Calculated properties

r²SCAN run on CaSnP₂ [No. 122] finished: hole effective mass (harmonic mean over directions) = 0.487 m₀